DFT results

| Compound | Case | Theory | Remark | Nuclear quadrupole coupling constant C_Q of ¹⁷O [MHz] | Quadrupolar asymmetry parameter ηQ |
|---|---|---|---|---|---|
| glassy InGaZnO4 | O atom (bonded to 2 In and 2 Zn; 2.86 Å from the defect) at an O vacancy holding one H (charge +1; as H on metal; the missing O was bonded to 1 In, 1 Ga and 2 Zn; nearest metals Zn at 2.1 Å, Ga at 2.1 Å, In at 2.1 Å, Zn at 2.3 Å and Zn at 3.3 Å) | DFT-r2SCAN | such values missed their lab check; a learned potential made the glass; the sign means little, as η is near 1 | -1.88 | 0.94 |